First-principles data

[PBEsol] Mg₄TeS₃O₁₆ in P4̄3m (remark: doubtful: the cell and its end members may not have kept one structure): ΔH_mix relative to MgSO₄ (F4̄3m) and MgTeO₄ (F4̄3m) = 12.39 meV/atom